First-principles data

| formula | space group | case | functional | computed bandgap [eV] | measured |
|---|---|---|---|---|---|
| AlRu<sub>3</sub>Mo<sub>2</sub> | Cmmm | on the lattice of Nb2Ru3Al | DFT-HSE06 | 0.00 | - |
| PtZrHfS<sub>6</sub> | P3m1 | - | HSE06+D3(BJ) | 0.96 | - |
| Sc2ZnGeO6 | R3 | +5.4% shear strain between [11-20] and [1-100] | DFT-HSE06 | 5.23 | - |
| CuPt<sub>2</sub>B | Imma | - | DFT-HSE06 | 0.00 | - |
| CuKCs<sub>2</sub>F<sub>6</sub> | Fm-3m | - | DFT-HSE06 | 4.19 | - |
| ordered Mg<sub>0.25</sub>Cd<sub>0.5</sub>Zn<sub>0.25</sub>Te | R3m | - | r²SCAN+D4 | 1.38 | - |
| Ag2GeS2Se | Cmc21 | - | DFT-r2SCAN | 0.80 | - |
| ordered AlP<sub>0.4</sub>As<sub>0.2</sub>Sb<sub>0.4</sub> | R3m | -1% biaxial strain in the (0001) plane | DFT-PBEsol | 0.16 | - |
| SrLi<sub>4</sub>As<sub>2</sub> | R-3m | - | DFT-HSE06 | 1.48 | - |
| SrCs<sub>2</sub>Cl<sub>4</sub> | I4/mmm | - | PBE0 | 6.85 | - |
| Sn<sub>2</sub>Cu<sub>2</sub>Ag | P-6m2 | - | HSE12s | 0.00 | - |
| ReTiV<sub>2</sub>S<sub>8</sub> | Pmm2 | - | rVV10 | 0.00 | - |
| MgBa<sub>3</sub>O | Pm-3m | +1% biaxial strain in the (001) plane | DFT-r2SCAN | 0.00 | - |
| SrSbAsO6 | P312 | on the lattice of BaSbAsO6 | DFT-HSE06 | 4.71 | - |
| Sr4Br7Cl | P-43m | - | DFT-HSE06 | 5.31 | - |
| Al<sub>2</sub>BaS<sub>2</sub>Se<sub>2</sub> | Cccm | - | rMGGAC | 4.23 | - |
| CsK4H5 | C2/m | -1.5% biaxial strain in the (001) plane | mBJ | 5.28 | - |
| ZnSe | P3m1 | - | DD-RSH-CAM | 3.03 | ZnSe (cubic, F-43m): band gap = 2.67 eV (300 K) |
| cubic CaF<sub>2</sub> | - | - | DFT-HSE06 | 9.51 | band gap = 12.0 eV (fluorite) |
| Zn2La2CuAgP4 | Cm | - | DFT-HSE06 | 0.61 | - |
| InRbO<sub>2</sub> | R-3m | - | M06-HF | 10.59 | - |
| HfZr5Al3N3 | Cm | - | HSEsol | 0.00 | - |
| NiCu<sub>2</sub>O<sub>2</sub> | P-3m1 | - | PBEsol+DMFT | 0.00 | - |
| PtPdGe | F-43m | - | vdW-DF-cx | 0.00 | - |